{"compound": "rocksalt YN", "system": "Y 3d5/2 core level", "method": "HSE06 hybrid DFT", "VBM-referenced binding energy (BE) [eV]": 153.59}
{"compound": "Ba4HfO6", "space_group": "R-3c", "system": "Ba 3d core level, reference: barium, in space group 229", "method": "r2SCAN meta-GGA", "VBM-referenced binding energy (BE) [eV]": 778.26, "core-level binding energy shift [eV]": -2.24, "initial-state component of the XPS chemical shift [eV]": -3.98, "final-state contribution to the CLS [eV]": 1.74}
{"compound": "CaAl2O4", "space_group": "P21/c", "system": "Ca 2p3/2 core level", "method": "HSE06 hybrid DFT", "VBM-referenced binding energy (BE) [eV]": 343.14}
{"compound": "ordered CdTe0.25Se0.75", "space_group": "P-43m, cubic", "system": "Te 3d core level, reference: NiTe2, in space group 164", "method": "r2SCAN meta-GGA", "VBM-referenced binding energy (BE) [eV]": 571.76, "core-level binding energy shift [eV]": -0.86, "initial-state component of the XPS chemical shift [eV]": -1.87, "final-state contribution to the CLS [eV]": 1.01}
{"compound": "Y2Ru2O7 pyrochlore", "system": "Y 3d5/2 core level", "method": "HSE06 hybrid DFT", "VBM-referenced binding energy (BE) [eV]": 154.72}
{"compound": "trirutile MgTa2O6", "system": "Mg 2p core level, reference: magnesium, in space group 194", "method": "r2SCAN meta-GGA", "VBM-referenced binding energy (BE) [eV]": 48.11, "core-level binding energy shift [eV]": -1.39, "initial-state component of the XPS chemical shift [eV]": -3.48, "final-state contribution to the CLS [eV]": 2.08}
{"compound": "Ca3WO6", "space_group": "P21/c, monoclinic", "system": "O 1s core level", "method": "HSE06 hybrid DFT", "VBM-referenced binding energy (BE) [eV]": 526.23}
{"compound": "zinc-blende AlAs", "space_group": "F-43m", "system": "As 3d5/2 core level", "method": "HSE06 hybrid DFT", "VBM-referenced binding energy (BE) [eV]": 39.52}
{"compound": "inverse perovskite Sr3GeO", "space_group": "Pnma, orthorhombic", "system": "Sr 3d core level, reference: strontium, in space group 225", "method": "r2SCAN meta-GGA", "VBM-referenced binding energy (BE) [eV]": 133.42, "core-level binding energy shift [eV]": -0.78, "initial-state component of the XPS chemical shift [eV]": -1.28, "final-state contribution to the CLS [eV]": 0.50}
{"compound": "ordered Sc0.25Ga0.75N", "space_group": "Cm, monoclinic", "system": "N 1s core level", "method": "HSE06 hybrid DFT", "VBM-referenced binding energy (BE) [eV]": 393.99}
{"compound": "Cs2Zr(IO3)6", "space_group": "R-3, rhombohedral", "system": "O 1s core level", "method": "HSE06 hybrid DFT", "VBM-referenced binding energy (BE) [eV]": 527.19}
{"compound": "Ca2Ta2O7", "space_group": "Fd-3m", "system": "O 1s core level, reference: IrO2, in space group 136", "method": "r2SCAN meta-GGA", "VBM-referenced binding energy (BE) [eV]": 529.02, "core-level binding energy shift [eV]": -0.98, "initial-state component of the XPS chemical shift [eV]": -2.51, "final-state contribution to the CLS [eV]": 1.53}